Simulation summary

Compound & Symmetry & Case & Functional & Remark & Result & measured \\
\hline
AgAlSnTe$_{4}$ & I$\bar{4}$, #82 & - & MS2 & - & conduction-band effective mass 0.40 mₑ & - \\
Tl4MnSnF12 & R-3m & +1% biaxial strain in the (0001) plane & GGA-PBEsol & doubtful & conduction-band effective mass 7.91 mₑ & - \\
NiAuAgIn2 & P3m1 & - & r²SCAN & - & mean atomic volume 19.0 Å^3/atom & - \\
Nb$_{3}$SnC & Cmcm, #63 & - & r²SCAN & - & density of electronic states g(E) within roughly 0.2 eV on either side of the Fermi level 0.584 states/eV per atom & - \\
CrCu2Pd & Fm-3m & - & PET-OMat-S (machine-learned potential) & not the ground state & ΔE$_{f}$ 0.13 eV per atom & - \\
CoNi$_{3}$ & P$\bar{6}$m2, #187 & - & PBEsol+SOC & - & magnetization M 0.88 μB/atom & Co0.25Ni0.75 (alloy, Fm-3m): saturation moment per atom = 0.89 μB \\
Ge$_{3}$SeTe$_{2}$ & P3m1, #156 & - & vdW-DF-C09 & - & bulk modulus K 54 GPa & - \\
FeBi$_{2}$F$_{8}$ & C2/m, #12 & +1.5% (001) biaxial strain, out-of-plane dimension fixed & HSE & - & magnetization M 0.36 μB/atom & - \\